Computed values

According to r2SCAN+rVV10, a freestanding anatase-phase (I41/amd) TiO2 nanosheet with (100) faces and 6 cation layers (bare) (remark: not checked against measurements) has an effective coordination number in cation layer 1 (counted from the surface, mean of both faces) of 4.5, an effective coordination number in cation layer 2 (counted from the surface, mean of both faces) of 5.6 and an effective coordination number in cation layer 3 (counted from the surface, mean of both faces) of 5.9.
At the r2SCAN on r2SCAN+rVV10 geometries level, intact adsorbed HfI4 on clean α-Al2O3(0001) (coverage 0.73 per nm²) (remark: at best metastable, as a reacted form is lower) shows a shift of the vacuum level by the adsorbate (relative to the adsorbate-free surface) of 0.51 eV.
According to DD-PBE0 on HSE06 geometries, a Ti_i center in diamond cubic silicon in Fd-3m (charge +2, spin 1, about C3v symmetry) has a net spin on all the Si atoms of 0.87 electrons and a net spin on all the Ti atoms of 1.14 electrons.
At the r2SCAN ΔSCF on r2SCAN+rVV10 geometries level, an N atom (bonded to 3 H, and to Si of the surface) of intact adsorbed NH3 on dried amorphous SiO2, with strained, exposed Si and 1.4 free OH per nm² (coverage 0.69 per nm²) (remark: not checked against measurements; one small patch, and a learned potential made the glass; the surface is metastable, as it has a lower form) shows a core-level N 1s binding-energy shift (relative to N bonded to 3 H in gaseous NH3) of 2.89 eV, an initial-state part of the N 1s shift (relative to N bonded to 3 H in gaseous NH3) of 4.06 eV and a final-state (screening) part of the N 1s shift (relative to N bonded to 3 H in gaseous NH3) of -1.17 eV.
According to r²SCAN, a Ga atom (bonded to 4 O; 3.55 Å from the defect) at interstitial H (charge -1; as a hydroxyl; nearest metals Zn at 2.3 Å, Zn at 2.6 Å, Zn at 2.6 Å, In at 2.7 Å and Zn at 2.9 Å) in amorphous phase of InGaZnO4 (3 K/ps quench) (remark: not checked against measurements; a learned potential made the glass; metals trap two of the electrons, and in HSE06 such forms are almost never as stable as charge +1; includes a lasting rearrangement of the glass; without the cell's charged background, about 0.2 eV higher per unit of positive charge; with the core hole its sign may differ) has an initial-state Ga 1s binding-energy shift (relative to its element's mean in the defect-free film) of -0.14 eV and an initial-state Ga 1s binding-energy shift (relative to the same atom without the defect) of -0.22 eV.
At the r2SCAN+rVV10 level, wurtzite AlN with a pair of Sc atoms on Al sites at the 180° domain wall on (21-30) (an IDB* with a kink every 2½ cells, whose step moves those kinks, charge 0, defect at (0.333, 0.667, 0) and (-0.333, 0.333, 0.5) of the non-polar parent's cell, one defect per 82 Å² of wall) (remark: not checked against measurements) shows a highest overall climb for the wall to pass the defect (easier direction) of 1.103 eV, a highest overall climb for the wall to pass the defect (harder direction) of 1.103 eV and a barrier for the same area of wall without the defect of 1.025 eV.
According to r2SCAN-D4//ωB97X-D3(BJ), the gas-phase EI fragmentation pathway WSF3 + e⁻ → WSF2 + F⁺ + 2e⁻ (remark: not checked against measurements) has a thermochemical threshold energy at 0 K of 22.67 eV.
At the HSE06 ΔSCF level, a Hf atom (bonded to 6 O at 1.97 to 2.68 Å; 3.1 Å into the amorphous HfSiO4 from the interface) in a stack of HfSiO4 on Si(001) (remark: atoms' shifts narrowly missed their lab check; one small model of the interface; the frozen core made Hf's shifts 21% too large in test molecules) shows a core-level Hf 4f binding-energy shift (relative to the mean line inside the amorphous HfSiO4) of -0.51 eV.